Computed values

When InGaZnO4 (R3m) with Ce on 6.25% of the Ga sites (7.7×10²⁰ cm⁻³) (crystal with Ga and Zn in separate layers, periodic array of neutral dopants, at the undoped r2SCAN lattice, no spin-orbit coupling) is calculated with LAK on r2SCAN geometries (remark: not checked against measurements; its carriers are neither clearly free nor bound), the mean energy of the lowest majority-spin Ce f level in the conduction band (above the valence band edge) is 2.47 eV, the bottom of the lowest majority-spin Ce f level in the conduction band (above the valence band edge) is 2.41 eV, the top of the lowest majority-spin Ce f level in the conduction band (above the valence band edge) is 2.50 eV, the filling of the lowest majority-spin Ce f level in the conduction band is 89 % and the share on Ce of the lowest majority-spin Ce f level in the conduction band is 85 %.